First-principles data

Compound; Symmetry; Theory; Result
NbNiTe2; Pmna; r2SCAN+rVV10; "nearest-neighbour spacing d(Ni–Ni) 2.50 Å; nearest-neighbour Ni–Te distance 2.55 Å; nearest-neighbour Ni–Nb distance 2.65 Å"
Ni2AlO4; Fd-3m; DFT (r2SCAN); "nearest-neighbour Al–O distance 1.80 Å; nearest-neighbour Ni–O distance 2.00 Å"
Tl2PbBe2F8; R-3m; r2SCAN+rVV10; "nearest-neighbour Be–F distance 1.54 Å; nearest-neighbour Pb–F distance 2.52 Å; nearest-neighbour Tl–F distance 2.61 Å"
Ca2V2O7; P-1; DFT (r2SCAN); "nearest-neighbour V–O distance 1.65 Å; nearest-neighbour Ca–O distance 2.31 Å"
Ce2SiI2; P-3m1; r2SCAN+rVV10; "nearest-neighbour Ce–Si distance 3.02 Å; nearest-neighbour Ce–I distance 3.26 Å"
vanadium(III) sulfide; P2_1/m; DFT (r2SCAN); nearest-neighbour V–S distance 2.27 Å
orthorhombic perovskite scandium aluminate; -; DFT (r2SCAN); "nearest-neighbour Al–O distance 1.88 Å; nearest-neighbour Sc–O distance 2.06 Å"
A-site-ordered perovskite YCu3Mn4O12; -; DFT (r2SCAN); "nearest-neighbour Mn–O distance 1.91 Å; nearest-neighbour Cu–O distance 1.95 Å; nearest-neighbour Y–O distance 2.51 Å"
CsMoH2Br8; P-1; r2SCAN+U+rVV10; "nearest-neighbour H–Br distance 1.46 Å; nearest-neighbour Mo–Br distance 2.48 Å; nearest-neighbour Cs–Br distance 3.74 Å"
TlPbPO4; P21/m; r2SCAN+rVV10; "nearest-neighbour P–O distance 1.53 Å; nearest-neighbour Pb–O distance 2.35 Å; nearest-neighbour Tl–O distance 2.74 Å"
Ti5O9; P1; r2SCAN+U; nearest-neighbour Ti–O distance 1.82 Å
sodium triselenide; Pnma; DFT (r2SCAN); "nearest-neighbour spacing d(Se–Se) 2.42 Å; nearest-neighbour Na–Se distance 2.97 Å"